Calculated properties

HSE06 predicts that Nb5Ge in Cmmm has a mean density of states in a window of roughly ±0.2 eV centred on EF of 0.560 states/eV per atom.